Computed values

Cs2S2 in P63/mmc | r2SCAN+rVV10 | calculated density: 3.88 g cm⁻³ | atomization energy per atom: 3.08 eV atom⁻¹ [measured: Cs2S2 (Immm): density = 3.83 g/cm³]
vacancy-ordered double perovskite rubidium hexachloropalladate(IV) | DFT-HSE06 | theoretical band gap: 2.3 eV
Tc3N in P-6m2 | DFT-r2SCAN | net spin moment: 0.0 μB per atom
AgPd3O3 in Pmm2 | linear response in PBEsol | λep: 0.30
Cd7In2Te10 in C2 | r2SCAN+rVV10 | electron effective mass in the lightest direction: 0.12 m0 | electron effective mass in the heaviest direction: 0.15 m0 | electron density-of-states effective mass: 0.12 m0 | CB to CB+1 separation ΔE at the CBM k-point: 0.35 eV | smallest vertical gap to the next band up among states near the conduction band edge: 0.27 eV | energy separation between the CBM and the opposite-spin conduction band edge: 0.00 eV
Li15Cu8Sn6 in P-3 | DFT-r2SCAN | formation energy per atom: -0.3 eV atom⁻¹
MgGa2Ge2O8 in Cmce | DFT-r2SCAN | average volume per atom: 10 Å^3/atom
Li2CoO3 in Immm | r2SCAN+U | formation energy per atom: -1.6 eV atom⁻¹